When InGaAlN3 in Cc is calculated with SevenNet-0+D3(BJ) (machine-learned potential) (remark: without LO-TO splitting), the highest optical phonon frequency at Γ is 695 cm-1.
When δ2-MoN ((112̄0) plane strained biaxially by +0.75%) is calculated with WC, the D(E) averaged from about 0.2 eV below to about 0.2 eV above EF is 0.486 states/eV per atom, the mean Fermi speed is 6.758 10⁵ m/s, the E_strained − E_unstrained is 2.931 meV atom⁻¹ and the ⟨σ∥⟩ (tension positive) is 5.800 GPa.
We ran PET-OMAD-S+D3(BJ) (machine-learned potential) on trigonal Sn₃S₅Se in P3m1 and found that its elastic stiffness constant C44 is 16.17 GPa and its Poisson's ratio (Hill) is 0.260.
We ran PBEsol on orthorhombic MoAg in Cmmm (remark: doubtful) and found that its mean Fermi speed is 5.085 10⁵ m/s.